Crystal & Symmetry & System & Method & Remark & Energy relative to the unstrained cell [meV/atom] \\
\hline
NiPtFe₂ & Cmmm & -3% equibiaxial strain in (010) & DFT-PBEsol & doubtful & 27.94 \\